First-principles data

Q: What does DFT (LDA) give for a two-dimensional crystal of rhombohedral MoS₂ (N = 4 layers)?
A: The cleavage energy Ecl is 0.21 J/m².